Simulation summary

When Ge1 O4 Pt1 [No. 10] is calculated with HSE06 (remark: doubtful: it includes the strain energy of another functional's geometry), the heat of formation is -1.11 eV per atom. When Co2FeSn [P4/mmm] is calculated with RPA@PBEsol (remark: doubtful: it includes the strain energy of another functional's geometry), the heat of formation is 0.00 eV per atom. We ran PET-OMat-S (machine-learned potential) on Ag1 Cd2 Ga1 Se4 [No. 82] and found that its heat of formation is -0.53 eV per atom. We ran PET-OMAD-S (machine-learned potential) on H1 Mg1 N1 Sr1 [No. 160] and found that its heat of formation is -0.57 eV per atom. We ran r²SCAN-L on Cd2 Hg1 Se1 Te2 [No. 44] and found that its heat of formation is -0.42 eV per atom. We ran MACE-MPA-0 (machine-learned potential) on B6 Hf1 Ti2 [No. 191] and found that its heat of formation is -1.03 eV per atom. When Hf2 In1 Zn1 [No. 123] is calculated with HSE06 (remark: doubtful: it includes the strain energy of another functional's geometry), the heat of formation is -0.16 eV per atom. When Ca1 Fe2 P1 Si1 [No. 107] is calculated with MACE-MPA-0 (machine-learned potential), the heat of formation is -0.68 eV per atom. We ran optB86b-vdW on Hf1 Pd3 Zn2 [No. 123] (remark: doubtful: it includes the strain energy of another functional's geometry) and found that its heat of formation is -0.60 eV per atom. When Rh2 Sn1 Y1 [No. 139] is calculated with r²SCAN+D3(BJ), the heat of formation is -0.86 eV per atom. When Cd2GeSiAs4 [I-4] is calculated with PET-MAD-S 1.6 (machine-learned potential), the heat of formation is -0.17 eV per atom. When ordered Ba0.5Sr0.5La2ZnO5 [No. 97] is calculated with WC (remark: doubtful: it includes the strain energy of another functional's geometry), the heat of formation is -3.06 eV per atom. We ran HSE06 on Nb1 Zn1 [No. 11] (remark: doubtful: it includes the strain energy of another functional's geometry) and found that its heat of formation is -0.05 eV per atom. When Pb6 S3 Sn1 Te4 [No. 8] is calculated with PBEsol, the heat of formation is -0.40 eV per atom. We ran r²SCAN on Ag2 Mg1 S4 Si1 [No. 31] and found that its heat of formation is -0.80 eV per atom. When C1 Hf3 N3 Zr1 [No. 71] is calculated with rev-vdW-DF2 (remark: doubtful: it includes the strain energy of another functional's geometry), the heat of formation is -1.83 eV per atom. When InAl2GaP2Bi2 [Amm2] is calculated with r²SCAN+D4 (remark: doubtful: it includes the strain energy of another functional's geometry), the heat of formation is -0.15 eV per atom. When Ca1 Mg3 [No. 194] is calculated with mBEEF, the heat of formation is -0.03 eV per atom. We ran TPSS on Au1 Cu2 In1 [No. 123] (remark: doubtful: it includes the strain energy of another functional's geometry) and found that its heat of formation is -0.06 eV per atom. When CaAl2S4 (calcium thioaluminate) [No. 97] is calculated with PBEsol+SOC, the heat of formation is -1.41 eV per atom. When Ni1 V1 [No. 123] is calculated with PBEsol, the heat of formation is -0.21 eV per atom. We ran r²SCAN on Ce2 Fe1 K1 O6 [No. 148] and found that its heat of formation is -2.69 eV per atom. When ordered Sn0.25Ge0.125Si0.625 [No. 35] is calculated with PBEsol, the heat of formation is 0.10 eV per atom. We ran OFR2 on BaAu3Si [Pm-3m] and found that its heat of formation is -0.49 eV per atom. We ran MACE-MPA-0 (machine-learned potential) on Ag1 In1 Se5 Zn3 [No. 1] and found that its heat of formation is -0.60 eV per atom. We ran PET-OMat-S (machine-learned potential) on Co1 Cu1 Sn2 [No. 164] and found that its heat of formation is -0.03 eV per atom. When ordered Ga0.25Al0.75P0.5Sb0.5 [No. 160] is calculated with r²SCAN+SOC, the heat of formation is -0.37 eV per atom. When TiRuAu2 [P4/mmm] is calculated with HSE06, the heat of formation is -0.27 eV per atom. We ran PET-OMat-S (machine-learned potential) on ordered ZnS0.2Se0.6Te0.2 [No. 44] and found that its heat of formation is -0.66 eV per atom. When Bi2STeCl2 [P3m1] is calculated with r²SCAN+D3(BJ)-ATM, the heat of formation is -0.74 eV per atom. When ordered Cd0.25Hg0.5Zn0.25Te [No. 156] is calculated with PBEsol, the heat of formation is -0.25 eV per atom. When Co1 Ir1 Sc2 [No. 225] is calculated with PBEsol, the heat of formation is -0.71 eV per atom.